According to r²SCAN, the (101) surface of Ag3Cd2 (space group Fdd2) has a surface energy of 0.89 J/m2.
At the r2SCAN+D4 level, the (0001) surface of Y2GeI2 (space group R-3m) shows a surface energy of 0.08 J/m2.
At the r²SCAN level, a BeSiSb2(111) slab (space group #122) (remark: may be polar) shows a surface energy of 0.89 J/m2.
According to r²SCAN, a Re3Rh(10-13) slab (space group #194) has a surface energy of 3.36 J/m2.